Simulation summary

| Crystal | Case | Theory | Remark | Result |
|---|---|---|---|---|
| amorphous SiO2 with 4.1 OH per nm² | reaction Mo(CO)6 → Mo(CO)5* + CO at a full inhibitor layer of bis(dimethylamino)dimethylsilane (bound by SiMe2(NMe2)2 + H* → SiC4H12N* + C2H7N; 2.1 per nm²), less one molecule per cell,, 1.45 nm² cell | HSE06-D3(BJ)//r²SCAN+rVV10 | not checked against measurements; one patch of a glass that a learned potential made; the reference layer relaxed to a lower form; the slab has a lower form | transition-state level, with the zero of energy at the separated reactants 0.77 eV; E_TS − E_IS, with the adsorbed state as initial state (IS) 1.46 eV; change in transition-state energy on inhibition, inhibited minus uninhibited, most favourable site on each surface 0.52 eV; energy change of reaction from isolated reactants to adsorbed products 0.61 eV; reaction energy from the separated reactants to the separated products 0.81 eV |
| Si3N4 (amorphous) | reaction Si-N + NH3 → Si-NH2 + H-N of one molecule with one Si-N bond, minimum from a search over such bonds | PBE0-D3(BJ) on r²SCAN+rVV10 geometries | barely checked against measurements; a learned potential made the glass; probably about 0.2 eV too low, to judge by coupled cluster on molecules; the attacked bond doesn't fully break | ΔE‡ (relative to the separated gas molecule and glass) 0.41 eV |
| clean (0001) surface of ruthenium | reaction Hf(OtBu)4 → Hf(OtBu)3* + OtBu* (Hf(OtBu)4 = tetrakis(tert-butoxo)hafnium) at a full inhibitor layer of butanal (bound by butanal → C4H7O* + ½ H2; 3.8 per nm²), A = 1.57 nm² per cell | optB88-vdW//r²SCAN+rVV10 | not checked against measurements; the inhibitors move aside, over an unknown barrier | transition-state level, with the zero of energy at the separated reactants 1.94 eV; E_TS − E_IS, with the adsorbed state as initial state (IS) 3.33 eV; change in transition-state energy on inhibition, inhibited minus uninhibited, most favourable site on each surface 3.87 eV; energy change of reaction from isolated reactants to adsorbed products 0.45 eV |